| Crystal | Symmetry | System | Theory | Remark | Result |
|---|---|---|---|---|---|
| C | Fd-3m | N at a substitutional site next to Sn at a substitutional site (NC–SnC), charge 0, spin 1/2, about Cs symmetry, nucleus: Sn with 1 N at 1.85 Å and 3 C at 1.88 to 1.92 Å, part of the defect, 2.61 Å from the atom with the most spin | HSE06 | the isotropic part lacks core polarization | isotropic component of the tin-119 hyperfine tensor 79.5 MHz; A_dip(¹¹⁹Sn) (A∥ = A_iso + 2A_dip) 7.82 MHz |
| silanol-terminated SiO2 (α-cristobalite, (101) face) with 4.9 single ≡Si–OH sites per nm² | - | O atom (in CHMnO2; bonded to C and Mn) of the adsorbed product of the step O-Mn(EtCp)* + HCOOH → O-Mn(O2CH)* + EtCpH (earlier: Mn(EtCp)2 binds at O-H and loses EtCp as EtCpH), coverage 0.61 per nm² | PBEsol ΔSCF on r²SCAN+rVV10 geometries | its lab check passed, but had no case like this; the product may have lower forms | BE(O 1s) relative to E_vac of the surface prior to adsorption (single-line experimental calibration) 538.08 eV; O 1s relative binding energy (substrate line set to zero) 0.14 eV |
| hydroxylated α-Al2O3(0001) (15.3 bridging OH/nm²) | - | C atom (bonded to 3 H and Al; C-Al 1.98 Å; one of 2 alike) of intact adsorbed Al2Me6, coverage 0.73 per nm² | r²SCAN on r²SCAN+rVV10 geometries | partly dissociated, with a bond stretched by over 18% | initial-state Bader charge of C (no core hole) -0.69 e; Bader charge of C with the core hole (hole charge included) -1.35 e; change in adsorbate Bader electron population from the ground state to the core-hole state (overestimates electron transfer) 0.08; max–min spread in initial-state C 1s chemical shifts among like atoms 0.22 eV |
| β-Si3N4(0001) with 6.0 NH2 and 6.0 NH per nm² | - | band of the N-H stretch of weakly hydrogen-bonded NH bonded to two Si (one mode per cell) at the reacting site after the step N-H* + N-HfCl3* → (N)2HfCl2* + HCl (earlier: HfCl4 binds at N-H and loses Cl as HCl), 1.5 nm² cell | rev-vdW-DF2 | such values missed their lab check in r2SCAN+rVV10; the product may have lower forms | harm. freq. 3327 cm⁻¹ |
| Ir | Fm-3m | Cl-O pair (both atoms off-center substitutionals on Ir sites), 108-site cell, pair separation 4.36 Å (lattice sites 4.72 Å apart), no host neighbours in common, CN(Cl–Ir) = 3, CN(O–Ir) = 3 | r2SCAN | - | change in relaxation volume upon pair formation 0.3 Å³; maximum host-atom displacement 0.13 Å; Bader charge on Cl -0.30 e; closest Cl-Ir contact 2.35 Å; off-centre shift of chlorine relative to its lattice site 0.58 Å; Bader charge on O -0.80 e |
| baddeleyite-type HfO2 | - | Ba replacing Hf next to Ti replacing Hf (BaHf–TiHf), charge -1, spin 1/2, about C1 symmetry, nucleus: Ba with 8 O at 2.37 to 3.14 Å, part of the defect, 4.39 Å from the atom with the most spin | HSE06 | this charge is never the stable one; the isotropic part lacks core polarization | principal ¹³⁷Ba hyperfine value (smallest in size) 34.3 MHz; principal ¹³⁷Ba hyperfine value (middle in size) 34.8 MHz; principal ¹³⁷Ba hyperfine value (largest in size) 78.4 MHz |
| amorphous In-Zn oxide (In:Zn = 5:1) | - | In atom (with a share of the trapped electrons; neighbours O at 2.04, 2.12 and 2.29 Å; nearest metal In at 3.03 Å; 1.57 Å from the defect) at an O vacancy (charge 0; the missing O was bonded to 3 In; nearest metals In at 1.6 Å, In at 1.9 Å, In at 2.1 Å, In at 3.6 Å and In at 3.6 Å) | HSE06 ΔSCF on r²SCAN geometries | not checked against measurements; a learned potential made the glass | In 3d BE shift vs. mean In BE of the defect-free film 0.04 eV |
| bare AlN(10-10) | - | ordered monolayer of the phosphonic acid C10H6F17O3P (R-PO(OH)2 → RPO3H* + H*, R = 1H,1H,2H,2H-perfluorodecyl, H* on a surface anion), 2.59 molecules per nm², 2 per cell | optB88-vdW on rev-vdW-DF2 geometries | this kind of calculation missed its lab check; such changes were mostly too negative; protons moved, so the layer isn't quite the equation's product | work function change upon coating (vacuum level shift, no band bending) 2.22 eV |
| Sc2O3 glass | - | reaction Sc-O + HF → Sc-F + H-O of one molecule with one Sc-O bond, at one 2.45 Å bond picked as typical, with the attacked Sc bonded to 7 O, and the leaving O to 5 Sc at angles of 89°, 89°, 92° and 155° to the bond | rev-vdW-DF2 on r²SCAN+rVV10 geometries | the same calculation in r2SCAN+rVV10 missed its lab check on reaction energies; a learned potential made the glass; other bonds change too; the search is unsure in glasses with a metal; the molecule falls apart with no barrier; the attacked bond doesn't fully break | reaction energy relative to the gas-phase molecule and the pristine glass (negative = exothermic) 0.17 eV |
| 3R-MoS2 | R3m | Ag on Mo's site, in the growth that favours it most, with chemical potentials relative to the elements of -0.12 eV for Ag and -2.82 eV for Mo | r²SCAN+rVV10 with HSE06 band edges | the defect may not keep this charge in a larger cell; not checked against measurements | defect formation energy of the +2 charge state for E_F at the valence band edge 4.66 eV |
| SiBr2N(CH3)2 adsorbed on Si/Ti-terminated C54-TiSi2(131) (axes a < b < c) | - | - | rev-vdW-DF2 | a bond is so stretched that an adsorbate may be little more than its pieces; some starts fell apart, so it may be short-lived | minimum bond length from adsorbed-species silicon to surface titanium 2.53 Å; shortest adsorbate-surface Si-Si bond length 2.77 Å; minimum bond length from adsorbed-species bromine to surface titanium 2.46 Å; d_C–N of the adsorbed species 1.46 Å; d_N–Si of the adsorbed species 1.71 Å; d_Si–Br of the adsorbed species 2.53 Å |
| hydroxylated anatase TiO2(001), with 4.7 terminal OH per nm² | - | Ti atom (in F2HOTi; bonded to 2 F and O, and to 2 O of the surface) of the adsorbed product of the step O-TiF3* + H2O → O-TiF2(OH)* + HF (earlier: TiF4 binds at O-H and loses F as HF), coverage 0.78 per nm² | PBEsol ΔSCF on r²SCAN+rVV10 geometries | its lab check passed, but had no case like this; the real surface's full reconstruction is left out; its calibration, in a metal, may not carry over; the product may have lower forms; less sure, as electrons probably drifted into a level that the hole pulls down; less sure for a transition metal in a compound | BE(Ti 2p3/2) relative to E_vac of the surface prior to adsorption (single-line experimental calibration) 463.40 eV |